DFT results

Compound	Space group	Functional	Remark	B_0 [GPa]
CaZn5O6	P31m	rigid-ion Morse (force field)	-	133
HgCd2S2Se	#1	PET-OMat-S+D3(BJ) (machine-learned potential)	-	39
PtW	#51	PET-OMAD-S (machine-learned potential)	-	307
Y3SbTe2	#71	PBEsol	-	67
LiKTe	#187	SevenNet-0 (machine-learned potential)	-	20
InGeTe	#166	rVV10	-	29
Sn2CdSe3	#164	MACE-MPA-0 (machine-learned potential)	-	50
NbTa5N6	#139	PBEsol	-	291
K2NaSb	F-43m	MACE-MPA-0 (machine-learned potential)	-	13
NiMo2FeTa2	#12	PET-OMat-S (machine-learned potential)	-	213
Zn5S4Te	Imm2	r2SCAN	-	71
ordered CaGeTe1.5Se0.5	#6	PBEsol	-	48
Au2CoSc3	#123	SevenNet-0 (machine-learned potential)	-	105
MgGe2O5	#63	PET-OMat-S+D3(BJ) (machine-learned potential)	-	166
ordered Ba0.8Ca0.2Te	#166	optB88-vdW	-	35
ZnCoAuHf	#216	HSE06	not the ground state	141